Computed values

monoclinic ZrO$_2$ (space group P2$_1$/c, monoclinic), Y incorporated on the Zr sublattice adjacent to the H interstitial, charge +1, spin 1/2, about C1 symmetry, nucleus: Zr with 7 O at 2.06 to 2.31 Å, 2.13 Å from the atom with the most spin
functional: PBEsol on HSE06 geometries
remark: a lower, rearranged state exists; the isotropic part lacks core polarization
axial ⁹¹Zr hyperfine coupling b (A∥ = a + 2b): 0.24 MHz